| Formula | System | Theory | r(In–N_leaving) [Å] |
|---|---|---|---|
| aqueous-phase In(OH)2(H2O)-NHIn(OH)2(H2O) | bond at the dash intact, prior to any attack | B3LYP-D4/C-PCM | 2.187 |